Simulation summary

DFT-r2SCAN run on NiMn₃Ca₂As₄ [P4̄m2, tetragonal] (remark: doubtful) finished: density of electronic states g(E) within roughly 0.4 eV on either side of the Fermi level = 0.473 states/eV per atom
MS-PBEl run on MgSrBa₂O [P4/mmm, tetragonal], substitutional potassium on the barium site, 1 in 12 finished: density of electronic states g(E) within roughly 0.4 eV on either side of the Fermi level = 0.728 states/eV per atom
TM run on Bi₂Zr₆Mg [P31m, trigonal], neutral magnesium interstitial, 27-atom cell finished: density of electronic states g(E) within roughly 0.4 eV on either side of the Fermi level = 0.786 states/eV per atom
MS-PBEl run on Ba2Ag3ZnAl4 [P-4m2] finished: density of electronic states g(E) within roughly 0.4 eV on either side of the Fermi level = 0.607 states/eV per atom
DFT-PBEsol run on Ca4MnCu5Ni2As8 [I-42m] finished: density of electronic states g(E) within roughly 0.4 eV on either side of the Fermi level = 0.363 states/eV per atom, spin polarisation near the Fermi level = 25.93 %, highest spin magnetic moment among all atomic sites = 2.648 μB, Ca₂Cu₃NiAs₄–Ca₂Mn₃NiAs₄ mixing energy (P4̄m2 endmembers as reference) = -27.05 meV atom⁻¹
HISS run on W₃TaS₈ [Imm2, orthorhombic], substitutional arsenic on the sulfur site (site 4 of 4), 1 in 16 finished: density of electronic states g(E) within roughly 0.4 eV on either side of the Fermi level = 0.174 states/eV per atom
WC run on B2 PdCu [Pm-3m] finished: density of electronic states g(E) within roughly 0.4 eV on either side of the Fermi level = 1.121 states/eV per atom
DFT-PBEsol run on RhNb₇ [R3̄m, rhombohedral], neutral niobium vacancy (site 2 of 3), 32-atom cell finished: density of electronic states g(E) within roughly 0.4 eV on either side of the Fermi level = 0.912 states/eV per atom
r2SCAN+SOC run on GaIrY [Pnma, orthorhombic] finished: density of electronic states g(E) within roughly 0.4 eV on either side of the Fermi level = 0.571 states/eV per atom
v2-sregTM run on CoLa₂Si [R3m, rhombohedral], neutral silicon interstitial, 28-atom cell finished: density of electronic states g(E) within roughly 0.4 eV on either side of the Fermi level = 1.135 states/eV per atom
rev-vdW-DF2 run on MoNb₂TaSe₈ [Pmm2, orthorhombic], neutral selenium vacancy (site 3 of 4), 24-atom cell finished: density of electronic states g(E) within roughly 0.4 eV on either side of the Fermi level = 0.501 states/eV per atom
r2SCAN+SOC run on Cu₄RhTi [F4̄3m, cubic], substitutional scandium on the titanium site, 1 in 4 finished: density of electronic states g(E) within roughly 0.4 eV on either side of the Fermi level = 0.630 states/eV per atom
DFT-PBEsol run on BiInAg [F4̄3m, cubic], neutral silver-on-indium antisite, 24-atom cell (remark: doubtful) finished: density of electronic states g(E) within roughly 0.4 eV on either side of the Fermi level = 0.496 states/eV per atom
HISS run on Ga₄Mg₂Ca₃ [C2/m, monoclinic] finished: density of electronic states g(E) within roughly 0.4 eV on either side of the Fermi level = 0.351 states/eV per atom
r2SCAN-L run on GaHf₂N [P6₃/mmc, hexagonal], neutral oxygen in an interstitial position, 32-atom cell finished: density of electronic states g(E) within roughly 0.4 eV on either side of the Fermi level = 0.302 states/eV per atom
DFT-HSE06 run on Ru₂MnMo₃ [P4/mmm, tetragonal] finished: density of electronic states g(E) within roughly 0.4 eV on either side of the Fermi level = 0.640 states/eV per atom, spin polarisation near the Fermi level = 3.11 %, highest spin magnetic moment among all atomic sites = 3.993 μB
vdW-DF3-opt2 run on AlNi₂Ti [P6₃/mmc, hexagonal] finished: density of electronic states g(E) within roughly 0.4 eV on either side of the Fermi level = 0.692 states/eV per atom
DFT-r2SCAN run on Co₇Hf₄Ge₆ [Im3̄m, cubic], substitutional cadmium on the germanium site, 1 in 12 finished: density of electronic states g(E) within roughly 0.4 eV on either side of the Fermi level = 0.379 states/eV per atom
DFT-HSE06 run on Au₂ScMg [Fm3̄m, cubic], neutral magnesium vacancy, 64-atom cell finished: density of electronic states g(E) within roughly 0.4 eV on either side of the Fermi level = 0.436 states/eV per atom
DFT-PBEsol run on Ti₅NbSi₆ [Immm, orthorhombic], neutral silicon vacancy (site 1 of 3), 24-atom cell finished: density of electronic states g(E) within roughly 0.4 eV on either side of the Fermi level = 0.673 states/eV per atom
DFT-r2SCAN run on fcc Rh, substitutional silicon, 1 in 27 finished: density of electronic states g(E) within roughly 0.4 eV on either side of the Fermi level = 1.266 states/eV per atom
r2SCAN+SOC run on BaPt2Sb2 [C2/m], neutral Sb vacancy (4-fold site), 40-atom cell finished: density of electronic states g(E) within roughly 0.4 eV on either side of the Fermi level = 0.464 states/eV per atom
DFT-HSE06 run on GaBaP₂O₈ [P3̄, trigonal] finished: density of electronic states g(E) within roughly 0.4 eV on either side of the Fermi level = 0.506 states/eV per atom
DFT-r2SCAN run on Ta2AlC MAX phase [P63/mmc], Si substituting for C, 1 in 8 finished: density of electronic states g(E) within roughly 0.4 eV on either side of the Fermi level = 0.317 states/eV per atom
OFR2 run on NiWHfSi₃ [Pm, monoclinic] finished: density of electronic states g(E) within roughly 0.4 eV on either side of the Fermi level = 0.433 states/eV per atom
DFT-r2SCAN run on Pt4Pd5Ge4 [P-1], neutral Pt vacancy, 26-atom cell finished: density of electronic states g(E) within roughly 0.4 eV on either side of the Fermi level = 0.332 states/eV per atom
DFT-r2SCAN run on Mo₄Ti₄C₃N₅ [P3m1, trigonal], substitutional tungsten on the molybdenum site (site 2 of 4), 8.33% W finished: density of electronic states g(E) within roughly 0.4 eV on either side of the Fermi level = 0.489 states/eV per atom
WC run on Ga₄Zn₂Ta [I4/mmm, tetragonal] finished: density of electronic states g(E) within roughly 0.4 eV on either side of the Fermi level = 0.358 states/eV per atom
HISS run on Rh₇Mg₄As₆ [Im3̄m, cubic], substitutional manganese on the magnesium site, 1 in 8 finished: density of electronic states g(E) within roughly 0.4 eV on either side of the Fermi level = 0.239 states/eV per atom, spin polarisation near the Fermi level = 0.18 %, net spin magnetisation per cell = 4.681 μB, highest spin magnetic moment among all atomic sites = 4.615 μB
SG4 run on Ti₅GeSb₂ [C2/c, monoclinic] finished: density of electronic states g(E) within roughly 0.4 eV on either side of the Fermi level = 0.899 states/eV per atom
DFT (LDA) run on Cu [Fm-3m], Mn substituting for Cu, 12.5% Mn finished: density of electronic states g(E) within roughly 0.4 eV on either side of the Fermi level = 0.558 states/eV per atom, spin polarisation near the Fermi level = -51.38 %, net spin magnetisation per cell = 3.763 μB, highest spin magnetic moment among all atomic sites = 3.284 μB
DFT (LDA) run on GaNi₄La₂Si₃ [P4̄m2, tetragonal], neutral nickel vacancy (site 3 of 3), 30-atom cell finished: density of electronic states g(E) within roughly 0.4 eV on either side of the Fermi level = 0.699 states/eV per atom